With PBEsol ΔSCF on r²SCAN+rVV10 geometries, we obtain for a C atom (bonded to 3 H and Al; one of 2 alike) of intact adsorbed AlMe2(OiPr) on bare α-quartz SiO2(0001), closed by siloxane bridges (coverage 0.70 per nm²) (remark: its lab check passed, but had no case like this) a C 1s binding energy (referenced to the vacuum level of the adsorbate-free surface, calibrated to one measured line) of 289.07 eV.

Calculations on a Cl atom (bonded to Si; one of 2 alike) of intact adsorbed SiCl4 on bare, unpassivated (001) surface of the monoclinic polymorph of HfO2 (0.95 nm⁻² coverage) with HSE06 ΔSCF on r²SCAN+rVV10 geometries (remark: not checked against measurements; the surface is metastable, as it has a lower form; at best metastable, as a reacted form is lower) yield a Cl 2p3/2 XPS chemical shift referenced to the Cl atom bonded to Si in the free SiCl4 molecule of -3.52 eV.

Calculations on ordered Hf-for-Ru substitution (1 per 16 Ru sites) in Ru in P6_3/mmc (cell formula Ru15Hf, SG P-6m2, charge 0) with r²SCAN yield an average lattice parameter a referred to the host unit cell of 2.723 Å and a mean cell parameter c, normalised to the host cell of 4.320 Å.

With rev-vdW-DF2 on r²SCAN+rVV10 geometries, we obtain for single V atom on freestanding 1T-PtS2 monolayer with two S vacancies at nearest sites on opposite faces (remark: the same calculation in r2SCAN+rVV10 missed its lab check; may not be converged; the empty opening is metastable) an E_TS − E_free atom for penetration through the sheet of -4.48 eV.

With DD-PBE0 on HSE06 geometries, we obtain for the Si(Zr)–Ti(Zr) center in m-ZrO2 (q = -1, S = 1/2, approximately C1 symmetry) a total spin population on the O atoms of 0.08 electrons, a total spin population on the Si atoms of 0.00 electrons, a total spin population on the Ti atoms of 0.90 electrons and a total spin population on the Zr atoms of 0.02 electrons.

Calculations on an O atom (bonded to 3 In and 1 Ga; 3.00 Å from the defect) at an O vacancy holding two H (charge +2; as one H on metal and a hydroxyl; the missing O was bonded to 2 In and 1 Ga; nearest metals Ga at 1.9 Å, In at 2.2 Å, In at 2.2 Å, In at 3.4 Å and In at 3.7 Å) in amorphous In-Ga-O with In:Ga = 2:1 with HSE06 on r²SCAN geometries (remark: such values missed their lab check; a learned potential made the glass) yield a ¹⁷O QCC (C_Q) of -3.32 MHz.

Calculations on an Ag(Pb) center in galena (PbS) in Fm-3m with DD-RSH-CAM yield a nearest-neighbor Ag-S distance (charge state -1) of 2.64 Å and an Ag displacement from the ideal lattice site, charge state -1 of 0.63 Å.

With r²SCAN, we obtain for an O atom (bonded to 3 Ga; 2.04 Å from the defect) at interstitial H (charge -1; as a hydroxyl; nearest metals Ga at 2.3 Å, Ga at 2.8 Å, Ga at 2.8 Å, Ga at 2.8 Å and Ga at 3.2 Å) in amorphous In-Ga-O with In:Ga = 1:5 (remark: such values missed their lab check; a learned potential made the glass; the structure isn't a minimum in HSE06; metals trap two of the electrons, and in HSE06 such forms are almost never as stable as charge +1; the sign means little, as η is near 1) a ¹⁷O QCC (C_Q) of 3.72 MHz and an electric field gradient asymmetry parameter of 0.98.

Calculations on the transition state of the gas-phase protolysis Al(CH3CH(CH3)O)(CH3)2 + HBr → Al(CH3CH(CH3)O)(CH3)Br + CH4 (on the S = 0 spin surface) with ωB97X-D3(BJ) yield an interatomic distance R(H-C) of the incipient bond of 1.69 Å and a Mayer bond index for the forming H-C bond of 0.19.

With optB88-vdW//rev-vdW-DF2, we obtain for the Si2Cl6* → SiCl2SiCl3* + Cl* step on Co/Si-terminated CoSi(100) carrying 2.6 preadsorbed acetylacetonate (acac) ligands per nm² (1.56 nm² cell, acac: acetylacetonate) (remark: the same calculation in rev-vdW-DF2 missed its lab check on clean surfaces' barriers; getting through the layer probably has a higher barrier) an energy barrier for the surface reaction from the adsorbed initial state of 0.68 eV and a saddle-point energy with respect to the gaseous reactant of -0.08 eV.

With harmonic transition-state theory on r²SCAN+rVV10//rev-vdW-DF2, we obtain for the reaction Mo((CH3)3CN)2Cl2* → Mo(CH3C(CH2)(CH3)N)((CH3)3CN)Cl2* + H* on Mo(110) precovered with 3.4 C2H5 per nm² (1.75 nm² surface supercell) (remark: the same calculation in rev-vdW-DF2 missed its lab check on clean surfaces' barriers; may be too fast, as any rise to the separated fragments isn't counted) a common logarithm of the reaction probability per surface collision from the gas phase at 300 °C, layer blocking not included of 0.0.

Calculations on RuCp2 adsorbed on GaN(10-10), with one NH2 on each top Ga and one H on each top N (undissociated, 1.01 molecules/nm²) with r²SCAN+rVV10 yield a total Bader charge summed over the adsorbate atoms, net of nuclear charge of -0.01 e and a vacuum energy level shift on adsorption of -0.15 eV.

Calculations on an ordered monolayer of the silanetriol C4H12O3Si (O-H* + R-Si(OH)3 → O-Si(OH)2R* + H2O, R = butyl) on 4H-SiC(0001), with one OH on each top Si atom (packing density 3.49 molecules/nm², 2 per supercell) with rev-vdW-DF2 (remark: on the hexagonally stacked one of this polytype's two terraces; the silanes aren't cross-linked) yield a no. of gauche bonds in tails of 0 per cell, an average number of molecule–surface bonds of 1 per molecule and an average distance from the adsorbate's Si to the surface O atoms it is bonded to of 1.65 Å.

Calculations on an O atom (bonded to 1 In and 2 Ga; 2.91 Å from the defect) at interstitial H (charge +1; as a hydroxyl; nearest metals Ga at 2.3 Å, Ga at 2.5 Å, Ga at 2.6 Å, In at 2.8 Å and In at 2.9 Å) in amorphous In-Ga-O with In:Ga = 1:2 with HSE06 on r²SCAN geometries (remark: such values missed their lab check; a learned potential made the glass) yield a ¹⁷O QCC (C_Q) of 6.22 MHz.

With PBEsol on r²SCAN geometries, we obtain for vacancy-mediated lanthanum diffusion in Ru2Al3 in I4/mmm (occupying the Al lattice site, associated with a missing Al atom) (remark: the same calculation in r2SCAN missed its lab check) an activation energy of diffusion at a fixed vacancy concentration of 0.94 eV.

Calculations on an O atom (bonded to 3 In and 1 Zn; to 3 In without the defect; 3.62 Å from the defect) at interstitial H (charge -1; as a hydroxyl; nearest metals Ga at 2.7 Å, Zn at 2.7 Å, In at 2.8 Å, In at 3.0 Å and In at 3.2 Å) in a-InGaZnO (In:Ga:Zn = 10:1:1) with LAK on r²SCAN geometries (remark: such values missed their lab check; a learned potential made the glass; it may ionize in a larger cell; metals trap two of the electrons, and in HSE06 such forms are almost never as stable as charge +1; includes a lasting rearrangement of the glass) yield a ¹⁷O QCC (C_Q) of 1.40 MHz.